DFT results

Y2HfGeO7 (space group Cm), at 7.5 GPa by DFT (PBE) => atomic volume 12.1 A^3/atom
FeSi-type ruthenium monosilicide (space group P2₁3, No. 198), (001) biaxial strain, ε = +3% by DFT (PBEsol) => atomic volume 13.3 A^3/atom
Cu₂CN₂ (space group I4/mmm, No. 139), (100) biaxial strain, ε = -0.75% by MACE-MPA-0 (machine-learned potential) => atomic volume 12.5 A^3/atom
CoNi₂Si₆ (space group Immm, No. 71) by MACE-MPA-0 (machine-learned potential) => atomic volume 13.2 A^3/atom